Compound	Symmetry	System	Functional	Result
Sc3GeN	Pm-3m	-	HSE12	calculated band gap 0.00 eV
Nb2TaC2	C2/c	-	AM05	electronic DOS in a window of about ±0.2 eV centered on the Fermi energy 0.380 states/eV per atom
ordered InFeS0.5Te1.5	P3m1	-	LDA	calculated band gap 0.00 eV
VPt7	Fm-3m	-	PBEsol	bulk modulus 279 GPa
Pb3ZrTiRuO9	Amm2	+2.4% biaxial strain in the (100) plane	r2SCAN	volume per atom 13.6 Å3/atom
PF3	Ama2	+0.75% (100) biaxial strain	r2SCAN+D3(BJ)	calculated band gap 6.19 eV
Cr2O3	Immm	UUD spin structure	PBEsol	mean nearest-neighbor separation 1.968 Å
PuS	Pm-3m	-	mBEEF	electronic DOS in a window of about ±0.2 eV centered on the Fermi energy 0.942 states/eV per atom; Fermi velocity averaged over the Fermi surface 1.349 10⁵ m/s; DOS spin polarization near EF 99.97 %; maximum local spin moment 5.789 Bohr magnetons
TaSiC2	P3m1	-1.6% biaxial strain in the (0001) plane	r2SCAN	electronic DOS in a window of about ±0.4 eV centered on the Fermi energy 0.313 states/eV per atom; E(ε) − E(0) 9.092 meV/atom; mean biaxial stress (tension positive) -7.476 GPa
Y4N2STeSe	P-1	P-1 site ordering, fraction of unlike pairs = 80%	PBEsol	electron effective mass 0.61 m₀
Fe5WSi4	P4/mmm	-	TM	electronic DOS in a window of about ±0.2 eV centered on the Fermi energy 0.280 states/eV per atom
Tl2PdF3Br	Amm2	+4.5% shear strain between [001] and [100]	HSE06	calculated smallest direct gap 2.932 eV; E(ε) − E(0) 0.528 meV/atom; shear stress τ 0.157 GPa